HSE06+D3 gives a nanosheet of SnPt<sub>2</sub>S<sub>2</sub>Se<sub>4</sub> (space group C2/m) (2 layers) an electron affinity (EA) of 4.47 eV.
rVV10 gives a sheet of LaBrI2 (space group Cmcm) (1 layer) an electron affinity (EA) of 3.95 eV.
hybrid DFT (HSE06) predicts that the PbTe<sub>2</sub>(100) surface (space group I4/mcm) (13.8 Å film) has an electron affinity (EA) of 4.56 eV.
rev-vdW-DF2 gives a nanosheet of WMoTe<sub>3</sub>Se (remark: doubtful) an electron affinity (EA) of 3.80 eV.
DFT (LDA) predicts that the (010) surface of YScInN3 (space group Pmmn) (4.7 Å film) has an electron affinity (EA) of 2.82 eV.
DFT (r2SCAN) predicts that a neutral Mn-on-Ca antisite in a sheet of Ca2MnI6 (36-atom cell) has an electron affinity (EA) of 3.56 eV.
hybrid DFT (HSE06) gives the (010) surface of CaIrO4 (space group P21/c) (7.7 Å film) (remark: doubtful: this k-mesh is coarse for a metal) an electron affinity (EA) of 4.90 eV.
WC gives the (11-20) surface of CsMnVCl6 (space group P312) (6.3 Å film) an electron affinity (EA) of 4.96 eV.
DFT-PBEsol gives the (11-20) surface of NaInSe2 (space group R-3m) (9.9 Å film) an electron affinity (EA) of 3.95 eV.
mTASK predicts that the BeCdSe<sub>2</sub>(100) surface (space group Pmn2<sub>1</sub>) (5.8 Å film) has an electron affinity (EA) of 2.58 eV.
DFT (r2SCAN) gives the InGa<sub>2</sub>P<sub>3</sub>(100) surface (space group C2) (5.9 Å film) an electron affinity (EA) of 4.60 eV.
DFT (r2SCAN) gives a (100) surface slab of ScTe<sub>4</sub> (about 13 Å thick) an electron affinity (EA) of 4.76 eV.
LAK predicts that the Pb<sub>2</sub>Cd<sub>2</sub>SnSe<sub>5</sub>(010) surface (space group R-3m) (8.4 Å film) has an electron affinity (EA) of 3.47 eV.
SCAN predicts that the (110) facet of rutile (TiO<sub>2</sub>) (13.0 Å film) has an electron affinity (EA) of 5.35 eV. As measured, TiO2 (rutile, P42/mnm) has an electron affinity of 4 eV (single crystal, derived from Au barrier height, assuming effective mass 9 m0, Au Schottky barrier).
TASK gives a nanosheet of GaAlSe<sub>3</sub> (space group Cmc2<sub>1</sub>) (3 layers) an electron affinity (EA) of 3.33 eV.
DFT-PBEsol predicts that a (11-20) surface slab of HgGeS (about 9 Å thick) has an electron affinity (EA) of 4.37 eV.
hybrid DFT (HSE06) gives a nanosheet of BaPb<sub>2</sub>C<sub>2</sub>O<sub>6</sub>F<sub>2</sub> (space group R-3m) (3 layers) an electron affinity (EA) of 1.00 eV.
DFT (r2SCAN) gives H substituting for F in a sheet of ZrP2O6F2 (1 in 6) (remark: doubtful) an electron affinity (EA) of 2.96 eV.
BEEF-vdW predicts that the Hf<sub>2</sub>N<sub>2</sub>O(010) surface (space group P2<sub>1</sub>/m) (3.4 Å film) has an electron affinity (EA) of 2.85 eV.
HISS+SOC gives the (010) surface of CaLaAgTe3 (space group P21/m) (10.8 Å film) an electron affinity (EA) of 3.80 eV.
hybrid DFT (HSE06) gives the α-Po(311) surface (6.0 Å film) (remark: doubtful) an electron affinity (EA) of 4.72 eV.
DFT (r2SCAN) predicts that a neutral Se vacancy defect (VSe) (site 1 of 4) in a sheet of In<sub>7</sub>GaSe<sub>8</sub> (32-atom cell) (remark: doubtful) has an electron affinity (EA) of 4.55 eV.
SOGGA predicts that the Ca<sub>2</sub>ZnNAs(100) surface (space group P2<sub>1</sub>/m) (12.7 Å film) has an electron affinity (EA) of 1.83 eV.
DFT (r2SCAN) predicts that the ZrMoO<sub>4</sub>(110) surface (space group I4<sub>1</sub>/amd) (3.5 Å film) has an electron affinity (EA) of 2.86 eV.